Calculated properties

compound & system & theory & remark & result \\
\hline
Cl-covered Si(001)-2×1 & reaction GeH2(g) + Cl* → GeH2Cl* (insertion in a surface bond) at a surface Si atom, 2.36 nm² cell & transition-state theory on ωB97M-V//r²SCAN+rVV10 & not checked against measurements & log10 of the rate of crossing the barrier in s⁻¹ (from the gas at 1 Torr, per free site, 400 °C) 2.5; log10 of the rate of crossing the barrier in s⁻¹ (from the gas at 1 Torr, per free site, 600 °C) 2.3; log10 of the rate of crossing the barrier in s⁻¹ (from the gas at 1 Torr, per free site, 800 °C) 2.3; log10 of the rate of crossing the barrier in s⁻¹ (from the gas at 1 Torr, per free site, 1000 °C) 2.2; log10 of the rate constant of crossing the barrier in s⁻¹ (from the adsorbed state, 400 °C) 11.3; log10 of the rate constant of crossing the barrier in s⁻¹ (from the adsorbed state, 600 °C) 11.5 \\
hydroxylated α-cristobalite SiO2(101) (4.9 OH/nm², single silanols) & etch step (*O)TiF3 + HF(g) → *OH + TiF4(g) (HF breaking the last Ti-O back bond; once the site has reacted with 2 HF; Ti in place of the reacting Si atom; the site also has a dative bond to *OH), cell area 1.63 nm² & transition-state theory on rev-vdW-DF2//r²SCAN+rVV10 & r2SCAN+rVV10 missed its lab check on barriers; a higher saddle may lie on the way; the products lie above the transition state & log10 of the rate of crossing the barrier in s⁻¹ (from the gas at 1 Torr, per free site, 25 °C) -4.5; log10 of the rate of crossing the barrier in s⁻¹ (from the gas at 1 Torr, per free site, 250 °C) -1.8; log10 of the rate of crossing the barrier in s⁻¹ (from the gas at 1 Torr, per free site, 600 °C) -0.3; log10 of the rate constant of crossing the barrier in s⁻¹ (from the adsorbed state, 25 °C) -2.1; log10 of the rate constant of crossing the barrier in s⁻¹ (from the adsorbed state, 250 °C) 3.9; log10 of the rate constant of crossing the barrier in s⁻¹ (from the adsorbed state, 600 °C) 7.0 \\